As$_{2}$Ca$_{2}$Sr in P$\bar{3}$m1, trigonal was studied in HSE06, where its mean electron effective mass equals 0.64 electron masses. Within r²SCAN, Al$_{8}$NP$_{7}$ in P$\bar{4}$m2, tetragonal (at 1.5 GPa) is found to have a lowest optical phonon at the zone centre (negative if imaginary) of 132.2 cm⁻¹, a mean lattice thermal conductivity at 300 K of 55.55 W/(m K), a lattice thermal conductivity across the c axis at 300 K of 55.84 W/(m K), a lattice thermal conductivity along the c axis at 300 K of 54.96 W/(m K) and a mean lattice thermal conductivity at 300 K with a single isotope of each element of 55.55 W/(m K).